Simulation summary

[r2SCAN meta-GGA] Hf3Nb4Pt (P4mm): volumetric mass density = 12.10 g/cm^3, cohesion energy = 6.58 eV per atom, density of states at the Fermi energy = 1.201 per eV per atom